gas-phase reaction In(iPr-amd) + H2O → In(OH) + HiPr-amd, iPr-amd: N,N'-diisopropylacetamidinato by transition-state theory on CCSD(T)//PBE0-D3(BJ) (remark: not checked against measurements; the saddle lies below the separated products; the reactants first form a complex; the barrier from the reactants' complex may be much higher) -> decadic logarithm of the rate per molecule (s⁻¹) at T = 400 °C with 100 Pa of the co-reactant 2.9
gas-phase reaction Ir(iPr-amd)(CO)2 + NH3 → Ir(NH2)(CO)2 + HiPr-amd, iPr-amd: N,N'-diisopropylacetamidinato by transition-state theory on CCSD(T)//PBE0-D3(BJ) (remark: not checked against measurements; the saddle lies below the separated products; the barrier from the reactants' complex may be much higher) -> decadic logarithm of the rate per molecule (s⁻¹) at T = 400 °C with 100 Pa of the co-reactant -1.8
gas-phase reaction AlMeCl2 + HF → AlMeFCl + HCl by transition-state theory on CCSD(T)//PBE0-D3(BJ) (remark: not checked against measurements; the saddle lies below the separated products; the reactants first form a complex; the barrier from the reactants' complex may be much higher) -> decadic logarithm of the rate per molecule (s⁻¹) at T = 200 °C with 100 Pa of the co-reactant 6.0, decadic logarithm of the rate per molecule (s⁻¹) at T = 300 °C with 100 Pa of the co-reactant 5.4, decadic logarithm of the rate per molecule (s⁻¹) at T = 400 °C with 100 Pa of the co-reactant 5.0
gas-phase reaction Cr(Me-amd)3 + H2O → Cr(OH)(Me-amd)2 + HMe-amd, Me-amd: N,N'-dimethylacetamidinato by transition-state theory on r²SCAN-D4//PBE0-D3(BJ) (remark: not checked against measurements; the saddle lies below the separated products; a lower saddle may have been missed; the barrier from the reactants' complex may be much higher) -> decadic logarithm of the rate per molecule (s⁻¹) at T = 200 °C with 100 Pa of the co-reactant -0.8, decadic logarithm of the rate per molecule (s⁻¹) at T = 300 °C with 100 Pa of the co-reactant -0.3, decadic logarithm of the rate per molecule (s⁻¹) at T = 400 °C with 100 Pa of the co-reactant 0.0
gas-phase reaction Rh(Me-amd)3 + NH3 → Rh(NH2)(Me-amd)2 + HMe-amd, Me-amd: N,N'-dimethylacetamidinato by transition-state theory on PBE0-D3(BJ) (remark: not checked against measurements; the saddle lies below the separated products; the reactants first form a complex; the barrier from the reactants' complex may be much higher) -> decadic logarithm of the rate per molecule (s⁻¹) at T = 300 °C with 100 Pa of the co-reactant -1.8, decadic logarithm of the rate per molecule (s⁻¹) at T = 400 °C with 100 Pa of the co-reactant -0.1
gas-phase reaction La(OtBu)3 + NH3 → La(NH2)(OtBu)2 + tBuOH by transition-state theory on r²SCAN-D4//PBE0-D3(BJ) (remark: not checked against measurements; the saddle lies below the separated products; the reactants first form a complex; the barrier from the reactants' complex may be much higher) -> decadic logarithm of the rate per molecule (s⁻¹) at T = 200 °C with 100 Pa of the co-reactant -1.0, decadic logarithm of the rate per molecule (s⁻¹) at T = 300 °C with 100 Pa of the co-reactant 0.9, decadic logarithm of the rate per molecule (s⁻¹) at T = 400 °C with 100 Pa of the co-reactant 2.2